Calculated properties

Compound, Space group, Method, Result
AlB2-type B₂Nb, -, SCAN, cell volume per atom 9.3 Å3/atom
Cs₂GeSe₄Zn, P4/nbm, DFT-r2SCAN, E_form -0.94 eV atom⁻¹